With PET-OMat-S (machine-learned potential), we obtain for TaNbAs<sub>2</sub>Se<sub>2</sub> [C2/c, no. 15] (remark: doubtful: the cell and its end members may not have kept one structure) a formation energy referenced to the Immm phases of TaAsSe and NbAsSe of -1.759 meV atom⁻¹.